(010) ordered PbS0.5Se0.5 surface [C2/m, no. 12], 8.4 Å thick layer by LDA → mean nearest-neighbor separation 2.749 angstrom, extent of the slab's atomic coordinates along the surface normal 6.219 angstrom, shortest interatomic distance 2.703 angstrom